Calculated properties

Formula & Symmetry & Method & Average volume per atom [Å³ per atom] \\
\hline
trigonal SrCaCu$_{2}$Sb$_{2}$ & P$\bar{3}$m1 & DFT-PBE & 25 \\
monoclinic Ir$_{2}$B$_{3}$ & C2/m & DFT-r2SCAN & 10 \\